When Sn_In at the (111) intrinsic stacking fault in indium(III) antimonide (F-43m, no. 216) (charge +1, relative to its site in the bulk on the polar fault's lower-energy side) is calculated with HSE06 on r2SCAN geometries (VASP) (remark: not checked against measurements; uncertain by about 0.005 eV from the potential step across the fault), the site energy at 0.5 Å from the fault center toward the cation face (hexagonal stacking) is -0.002 eV and the segregation energy E_seg (negative if favourable) in locally hexagonal stacking, 3.3 Å from the fault centre on the anion-face side is 0.009 eV.